Simulation summary

C₁₀H₇BrN₂O₂ in P1̄ by r2SCAN+rVV10 shifted to the HSE06 gap => refractive index n (λ → ∞) 2.07, electronic dielectric constant 4.27, n(589 nm) 2.53, optical birefringence (λ → ∞) 1.124, double refraction for 589 nm light 2.061, photon energy at which the direct absorption coefficient reaches 1 μm⁻¹ 2.34 eV
CdUO4 in R-3m by r²SCAN => formation energy from the elements -2.64 eV/atom
H6 Mg2 Ru1 in Fm3̄m by r²SCAN => compression modulus 81 GPa
monoclinic Na₄P₄O₁₂·4H₂O by r²SCAN => CBM effective mass 0.55 m_e
Br1 F1 I1 K1 in R3m by r2SCAN+rVV10 => in-plane (ab) hole effective mass 2.0 m_e, effective hole mass along the crystallographic c axis 7.6 m_e
In1 Rb2 Se4 Tl1 in I4̄ by r2SCAN+rVV10 shifted to the HSE06 gap => n⊥c (λ = 589 nm) 2.82, n (E ∥ c, λ = 589 nm) 2.55
quadruple perovskite BiMn₇O₁₂ in C2/m by r2SCAN+U => average partial charge on bismuth by Bader partitioning 1.98 e, average partial charge on manganese by Bader partitioning 1.81 e, average partial charge on oxygen by Bader partitioning -1.22 e
Mg1 S12 Ti6 in C2/m by r²SCAN => average atomic basin volume of magnesium from Bader analysis 5.7 Å³, average atomic basin volume of titanium from Bader analysis 8.9 Å³, average atomic basin volume of sulfur from Bader analysis 26.1 Å³
La6CoPd3 in P21/c by r²SCAN => worst-axis ρ0λ 38.4 ×10⁻¹⁶ Ω m²
As2 Cu1 Mg2 O8 in P1̄ by r²SCAN => elastic tensor component C45 -7.7 GPa, elastic tensor component C46 9.2 GPa, elastic tensor component C56 -2.4 GPa
Cd3 Sn3 Th2 in Pmmm by r²SCAN => cell volume per atom 26.0 Å3/atom
Na1 Pm1 S2 in R3̄m by r²SCAN => average partial charge on sodium by Bader partitioning 0.87 e, average partial charge on promethium by Bader partitioning 1.95 e, average partial charge on sulfur by Bader partitioning -1.41 e
ScTiCoRu in F-43m by r²SCAN => unscreened Drude ħω_p 3.66 eV, lowest volume plasmon energy Ep 14.02 eV, fraction of incident sunlight absorbed by an opaque specimen 45 %, visible light transmittance of a 10 nm film 18 %, absorptive part ε2 of the interband dielectric function averaged from 800 to 2500 nm 32
Mn1 Te5 Zn4 in Cm by r2SCAN+rVV10 => Mn-projected spin moment magnitude from a calculation with spin-orbit coupling 4.32 μB
O4 Sb1 Ta1 in Cmc2₁ by r²SCAN => electron mass parallel to the a-axis 0.86 m_e, electron effective mass along the c axis 1.8 m_e, effective electron mass in the b direction 5.4 m_e
Ge2 Ir1 Mn1 in P2₁ by r²SCAN => cell volume per atom 14.6 Å3/atom
Ga6 Pa1 Pu1 in P6̄m2 by r²SCAN => magnetic moment 0.57 μB/atom
Cl3 Mo1 Se1 in C2/c by r2SCAN+U+rVV10 shifted to the HSE06 gap => real part of the refractive index for E ∥ b at 589 nm 2.38, refractive index for 589 nm light polarised at an angle of 12° to the a-axis 2.46, 589 nm refractive index for polarization 30° off the c-axis 2.47
Ag1 Cl4 Cs1 Tl2 in Cmcm by r2SCAN+rVV10 => zz component of the Cs electric-field-gradient tensor in its principal axis system -1.23 ×10²¹ V/m², quadrupole asymmetry parameter for cesium 0.67, Cs quadrupolar coupling constant CQ (absolute value) 0.102 MHz, highest NQR transition frequency for Cs 0.021 MHz, zz component of the Tl electric-field-gradient tensor in its principal axis system 1.38 ×10²¹ V/m², quadrupole asymmetry parameter for thallium 0.88
Ir1 Nb1 Rh1 Ru1 in Pmmm by r²SCAN => R(450 nm) 68 %, R(550 nm) 63 %, R(633 nm) 61 %, R(650 nm) 61 %
MoNi8 in I4/mmm by r²SCAN => G-modulus 97.8 GPa, Young's modulus (Y) 258 GPa, Poisson's ratio 0.32, density ρ 9.55 g/cm3, incompressibility K 234 GPa, universal anisotropy index A^U 1.1
AlSnSe2 in I4/mcm by r2SCAN+rVV10 => imaginary part of the dielectric constant due to interband transitions at 3 eV 5.4, imaginary part of the dielectric constant due to interband transitions at 5 eV 7.9
Ba2MnAs2 in Ibam by r2SCAN+rVV10 => effective hole mass along the crystallographic c axis 0.78 m_e, mh* (∥ a) 1.1 m_e, hole effective mass along b 1.5 m_e
CuInTeO6 in P42nm by r²SCAN => Cu-projected spin moment magnitude from a calculation with spin-orbit coupling 1.02 μB
Na1 Si6 in Cmcm by r²SCAN => plasma energy 4.02 eV, r.m.s. Fermi speed 6.77 ×10⁵ m/s, ρλ 23.1 ×10⁻¹⁶ Ω m², smallest principal plasma frequency 2.11 eV, highest plasma frequency ωp in any direction 5.94 eV, figure of merit ρλ along the optimal transport axis 12.7 ×10⁻¹⁶ Ω m²
Ba2 Cl1 F7 Ni2 in P2₁/m by HSE06 => theoretical E_gap 5.80 eV
Al2 Ge1 O7 Sr2 in P2₁ by r²SCAN => elastic tensor component C44 67.4 GPa, elastic tensor component C55 43.5 GPa, elastic tensor component C66 41.2 GPa, elastic tensor component C15 0.6 GPa, elastic tensor component C25 -0.6 GPa, elastic tensor component C35 -0.7 GPa
Ba2 Se5 Ti1 in P2₁/c by HSE06 => theoretical E_gap 2.30 eV
NaRaSb in P-62m by r2SCAN+rVV10 => in-plane (ab) hole effective mass 0.94 m_e, effective hole mass along the crystallographic c axis 0.14 m_e
Br1 Ca6 I2 N3 in P3̄m1 by r2SCAN shifted to the HSE06 gap => n⊥c (λ = 589 nm) 2.27, n (E ∥ c, λ = 589 nm) 2.32
Ce1 O6 Sr2 Tc1 in P2₁/c by r²SCAN => magnetic moment 0.00 μB/atom
Sc2HfTaN4 in P2/m by r²SCAN => compression modulus 261 GPa